AuCu4 (space group I4/m, #87)
functional: PET-OMAD-S (machine-learned potential)
atomic volume: 12.5 Å3/atom

Cu8Al (space group I4/mmm, #139)
functional: r2SCAN
atomic volume: 11.7 Å3/atom

PtPb2 (space group Fm-3m, #225)
functional: PBEsol
atomic volume: 25.0 Å3/atom

InGa2AlP4 (space group P-4m2, #115), ε_biax = +1% in the (001) plane
functional: r2SCAN
atomic volume: 21.8 Å3/atom